Calculated properties

formula, space group, system, functional, density of states within about 0.4 eV of the Fermi level [states/eV per atom], spin polarisation near the Fermi level [%], net spin moment of the cell [μB], largest spin moment on one atom [μB]
ScMnFe₄, "F4̄3m, #216", "Mo atom occupying a Fe lattice site (Mo_Fe), Mo doping level: 25%", LDA, 1.125, -6.21, 5.759, 2.676